Computed values

compound, case, functional, remark, result
the gas-phase dissociative ionization e⁻ + TaCl(OEt) → TaCl + OEt⁺ (rearranged) + 2 e⁻, -, CCSD(T)//ωB97X-D3(BJ), not checked against measurements; a ground state's spin is unsure, thermochemical reaction threshold ΔE(0 K) 11.79 eV
an isolated pair of neutral Rh and Bi atoms, "lowest electronic state found, relative to the separate atoms", scalar-relativistic ωB97M-V, "not checked against measurements; lacks spin-orbit coupling, which matters here", interatomic potential energy U(r) at r = 2 Å 1.087 eV; interatomic potential energy U(r) at r = 2.2 Å -0.921 eV; interatomic potential energy U(r) at r = 2.4 Å -1.685 eV
amorphous SiO2 surface carrying 4.1 × 10¹⁴ OH/cm², "band of the O-H stretch of hydrogen-bonded OH bonded to Si (the higher in wavenumber of 2 such; one mode per cell) at the reacting site before the step O-H* + SiMe3(NMe2) → O-SiMe2(NMe2)* + CH4, 1.5 nm² cell", rev-vdW-DF2, "such values missed their lab check in r2SCAN+rVV10; one small patch, and a learned potential made the glass", harmonic wavenumber 3445 cm^-1
elementary step MoO2F2* + * → MoO2F* + F* on Mo(110), -, r2SCAN+rVV10//rev-vdW-DF2, the same calculation in rev-vdW-DF2 missed its lab check; the saddle has no imaginary mode on a rigid slab; it probably has a faster way to split, activation energy (Ea) relative to the adsorbed reactant state 0.43 eV; apparent activation energy relative to the gas-phase reactant -4.11 eV